DFT results

compound, space group, system, theory, remark, result
GaSb, F-43m, "interstitial Cu at the antiphase boundary on (110), charge +1, relative to its lowest site in the bulk", PBEsol on rescaled r2SCAN geometries (VASP), not checked against measurements, "site energy (2.2 Å from the fault's middle, beside 3 Ga and 3 Sb) -0.060 eV"
uncovered (111) face of rhodium, -, "N atom (bonded to 2 C and Si, and to Rh of the surface; one of 2 alike) of intact adsorbed SiMe2(NMe2)2, θ = 1.01 nm⁻²", RPBE ΔSCF on r2SCAN+rVV10 geometries, not checked against measurements, "core-level N 1s binding-energy shift (relative to N bonded to 2 C and Si in gaseous SiMe2(NMe2)2, after adding the adsorbate-free surface's work function) 0.99 eV"
P21/c monoclinic phase of Hf0.5Zr0.5O2 with Mg dopants at 3.12% of cation sites and charge-neutralizing O vacancies at 1.56% of sites, -, "Zr16Hf15MgO63 SQS supercell, one configuration, matched to the polar phase's (001) plane at +2% biaxial strain, own lowest-energy orientation", r2SCAN+rVV10, -, effective coordination number of Mg 5.7; mean bond length of Mg 2.119 Å; effective coordination number of Hf 6.6; mean bond length of Hf 2.123 Å; effective coordination number of Zr 6.6; mean bond length of Zr 2.135 Å
RuCl2(CO)3* + B* → RuCl(CO)3* + BCl* on Ru(0001), -, -, r2SCAN+rVV10//rev-vdW-DF2, this method puts whole depositions too far uphill, reaction energy (each species adsorbed separately) -0.49 eV